1. Na$_2$Li$_2$SnO$_4$ [C2/m]: DFT-PBEsol calculated smallest direct gap 2.199 eV
2. Mg$_2$GeSe$_4$ [I$\bar{4}$2m]: DFT-HSE06 K$_0$ 30 GPa
3. AlBN$_2$ [Cm], +1% isotropic strain within the (100) plane: rev-vdW-DF2 cell volume per atom 9.2 Å³ per atom
4. TiFeMo [Imma]: DFT-r2SCAN min. optical phonon freq. at Γ (imag. as negative) 100.7 cm⁻¹
5. Cu$_2$GaBS$_4$ [I$\bar{4}$]: DFT (LDA) ΔH$_f$ -0.60 eV per atom
6. W$_2$RuNi [P4/mmm]: DFT-HSE06 K$_0$ 315 GPa
7. Sr$_4$ZrPb$_3$O$_{12}$ [P$\bar{1}$], -0.8% isotropic strain within the (010) plane: DFT-PBEsol (remark: without LO-TO splitting) top zone-centre optical mode 679 cm⁻¹
8. Fe$_3$PtB$_2$ [Fmm2]: DFT-PBEsol min. optical phonon freq. at Γ (imag. as negative) 47.07 cm⁻¹
9. CuNi$_4$Al$_5$ [P4/mmm]: rSCAN cell volume per atom 11.9 Å³ per atom
10. BaMg$_2$Bi$_2$O$_8$ [R$\bar{3}$]: N12 calculated smallest direct gap 1.005 eV
11. MgNi2In [P63/mmc]: r2SCAN+rVV10 cell volume per atom 14.8 Å³ per atom
12. HfV$_3$B$_8$ [P6/mmm]: DFT-HSE06 calculated band gap E$_g$ 0.00 eV
13. ordered AlAs$_{0.5}$Sb$_{0.5}$ [P3m1], -1% isotropic strain within the (0001) plane: DFT-r2SCAN unit-cell parameter a 4.138 Å, lattice constant c 6.932 Å, ρ 4.049 g/cm3, mean nearest-neighbour (NN) spacing 2.512 Å, minimum first-shell distance around Al 2.470 Å, longest Al–neighbour distance in the first coordination sphere 2.670 Å
14. CsRbLi2ZrSe4 [P2]: DFT-HSE06 (remark: without LO-TO splitting) top zone-centre optical mode 396 cm⁻¹
15. Ca2NI [P63/mmc], at 0.5 GPa: DFT-PBEsol calculated smallest direct gap 2.379 eV
16. ZrSn$_3$Se$_8$ [R$\bar{3}$m]: rVV10 ΔH$_f$ -0.50 eV per atom
17. CdZn2PBr3 [Pm]: DD-RSH-CAM calculated smallest direct gap 3.434 eV
18. chalcopyrite copper aluminum telluride, -3% isotropic strain within the (100) plane: DFT-PBEsol (remark: without LO-TO splitting) top zone-centre optical mode 325 cm⁻¹
19. MgHg$_6$Se$_5$Te$_2$ [R3m], -0.8% isotropic strain within the (0001) plane: DFT-HSE06 calculated band gap E$_g$ 0.00 eV
20. LaRh$_2$Si$_2$N [I4/mmm], +1.5% isotropic strain within the (100) plane: HISS min. optical phonon freq. at Γ (imag. as negative) 107.6 cm⁻¹
21. ordered In$_{0.5}$Al$_{0.5}$As$_{0.25}$P$_{0.75}$ [P$\bar{4}$m2]: DFT (LDA) cell volume per atom 22.8 Å³ per atom
22. Cs2Rb2NaAg3S4 [Fmm2]: PET-OMat-S (machine-learned potential) K$_0$ 20 GPa
23. BaPd$_2$Au$_4$ [I4/mmm]: DFT-r2SCAN cell volume per atom 20.0 Å³ per atom
24. ordered WSe$_{0.25}$Te$_{1.75}$ [Cm], +1.6% [001] uniaxial strain, lateral dimensions fixed: r2SCAN+rVV10 (remark: without LO-TO splitting) top zone-centre optical mode 262 cm⁻¹
25. Sr2Mg2PdPtSi4 [C222]: TM cell volume per atom 19.1 Å³ per atom
26. MgTlO6I [P312], at 4 GPa: DFT-HSE06 cell volume per atom 11.7 Å³ per atom
27. SrVNO$_2$ [P4mm]: DD-RSH-CAM calculated band gap E$_g$ 3.44 eV
28. SrCaAuSb [F$\bar{4}$3m]: DFT-PBEsol min. optical phonon freq. at Γ (imag. as negative) 44.67 cm⁻¹
29. LiSiNO [R3m]: DFT-HSE06 calculated band gap E$_g$ 5.75 eV
30. ordered BaS$_{0.25}$Se$_{0.75}$ [Cmmm], +1.2% isotropic strain within the (100) plane: DFT-r2SCAN cell volume per atom 36.4 Å³ per atom
31. ordered AlP$_{0.5}$As$_{0.25}$Sb$_{0.25}$ [R3m], +3% biaxial strain in (0001), no Poisson relaxation: DFT-r2SCAN mean nearest-neighbour (NN) spacing 2.454 Å, minimum first-shell distance around Sb 2.610 Å, longest Sb–neighbour distance in the first coordination sphere 2.686 Å
32. ordered Ga$_{0.75}$Al$_{0.25}$As [Cm], keeping the Ga$_3$AlP$_4$ lattice: DFT-r2SCAN mean nearest-neighbour (NN) spacing 2.365 Å, avg. NN distance at the As site (4 neighbors) 2.371 Å